Calculated properties

potassium sodium boride K2Na3B3 (P-3m1) by DFT-r2SCAN => density 1.07 g/cm3, signed distance to the hull of all other phases (positive above) 262 meV/atom, E_coh per atom 2.73 eV atom⁻¹, density of states at the Fermi energy 0.43 per eV per atom
AlGe3N5 (C2/m) by DFT-r2SCAN => density 4.51 g/cm3, signed distance to the hull of all other phases (positive above) 69 meV/atom, E_coh per atom 4.77 eV atom⁻¹
NbF (P1) by DFT-r2SCAN => density 4.94 g/cm3, signed distance to the hull of all other phases (positive above) 74 meV/atom, E_coh per atom 5.70 eV atom⁻¹, density of states at the Fermi energy 0.36 per eV per atom
FeAlBO4 (Pnma) by r²SCAN+U => density 4.15 g/cm3, signed distance to the hull of all other phases (positive above) -10 meV/atom
HgInSbTe (R3m) by r²SCAN+rVV10 => density 6.64 g/cm3, signed distance to the hull of all other phases (positive above) 74 meV/atom, E_coh per atom 2.32 eV atom⁻¹, density of states at the Fermi energy 0.12 per eV per atom
Fe-Ir compound FeIr (P-6m2) by DFT-r2SCAN => density 15.56 g/cm3, signed distance to the hull of all other phases (positive above) 108 meV/atom, E_coh per atom 5.99 eV atom⁻¹, density of states at the Fermi energy 0.68 per eV per atom
Pa2GeTe (R-3m) by r²SCAN+rVV10 => density 10.37 g/cm3, signed distance to the hull of all other phases (positive above) 66 meV/atom, E_coh per atom 5.74 eV atom⁻¹, density of states at the Fermi energy 0.98 per eV per atom
ZrTi2C (P2/m) by DFT-r2SCAN => density 5.25 g/cm3, signed distance to the hull of all other phases (positive above) 34 meV/atom, E_coh per atom 6.20 eV atom⁻¹, density of states at the Fermi energy 0.72 per eV per atom
vanadium palladium antimonide V3PdSb3 (P3_112) by r²SCAN+rVV10 => density 7.69 g/cm3, E_coh per atom 4.25 eV atom⁻¹, density of states at the Fermi energy 0.353 per eV per atom
LiSc5P4S2 (R-3m) by DFT-r2SCAN => density 3.11 g/cm3, signed distance to the hull of all other phases (positive above) 20 meV/atom, density of states at the Fermi energy 0.09 per eV per atom
LiBO2 (Pca21) by DFT-r2SCAN => density 2.89 g/cm3, signed distance to the hull of all other phases (positive above) -25 meV/atom, E_coh per atom 5.92 eV atom⁻¹; vs experiment: LiBO2 (P21/c): density 2.18 g/cm³
sodium ferrite (NaFeO2) (R32) by DFT-r2SCAN => density 2.84 g/cm3, signed distance to the hull of all other phases (positive above) 97 meV/atom, E_coh per atom 4.55 eV atom⁻¹; vs experiment: NaFeO2 (phase not stated): density 4.05 g/cm³
Ti-Au compound TiAu2 (I4/mmm) by DFT-r2SCAN => density 14.49 g/cm3, signed distance to the hull of all other phases (positive above) 5 meV/atom, E_coh per atom 4.33 eV atom⁻¹, density of states at the Fermi energy 0.41 per eV per atom
Ti-Pd-Zn compound TiPd2Zn (Fm-3m) by DFT-PBEsol => density 9.37 g/cm3, signed distance to the hull of all other phases (positive above) 45 meV/atom, density of states at the Fermi energy 0.73 per eV per atom
calcium osmium oxide Ca2Os2O7 (C2) by DFT-r2SCAN => density 7.07 g/cm3, signed distance to the hull of all other phases (positive above) -32 meV/atom, E_coh per atom 5.68 eV atom⁻¹
Ag-Cd compound Ag2Cd (Cmcm), nonmagnetic calculation by r²SCAN+rVV10 => density 10.22 g/cm3, E_coh per atom 2.62 eV atom⁻¹, density of states at the Fermi energy 0.259 per eV per atom
yttrium magnesium oxide Y2MgO4 (P-3m1) by DFT-r2SCAN => density 4.87 g/cm3, E_coh per atom 6.58 eV atom⁻¹
strontium manganese germanide SrMn2Ge (C2/m) by DFT-r2SCAN => density 5.11 g/cm3, signed distance to the hull of all other phases (positive above) 86 meV/atom, E_coh per atom 3.38 eV atom⁻¹, density of states at the Fermi energy 0.39 per eV per atom
iron zirconium sulfide Fe2ZrS7 (Pmn2_1) by r²SCAN+rVV10 => density 4.22 g/cm3, signed distance to the hull of all other phases (positive above) 123 meV/atom, E_coh per atom 4.53 eV atom⁻¹
molybdenum gallium boride Mo2GaB2 (Cmmm) by DFT-r2SCAN => density 8.50 g/cm3, E_coh per atom 5.61 eV atom⁻¹, density of states at the Fermi energy 0.444 per eV per atom
Ga5Ge2Bi (P2_1/c) by DFT-r2SCAN => density 6.16 g/cm3, signed distance to the hull of all other phases (positive above) 53 meV/atom, E_coh per atom 2.98 eV atom⁻¹, density of states at the Fermi energy 0.15 per eV per atom
NiMo2O6 (P42/mnm) by r²SCAN+U => density 5.83 g/cm3, signed distance to the hull of all other phases (positive above) 21 meV/atom
Ca4P2Se (I-42d) by DFT-r2SCAN => density 2.96 g/cm3, signed distance to the hull of all other phases (positive above) -10 meV/atom, E_coh per atom 4.15 eV atom⁻¹
aluminum bismuth antimonide Al2BiSb (R-3m) by r²SCAN+rVV10 => density 6.52 g/cm3, signed distance to the hull of all other phases (positive above) 231 meV/atom, E_coh per atom 3.10 eV atom⁻¹, density of states at the Fermi energy 0.44 per eV per atom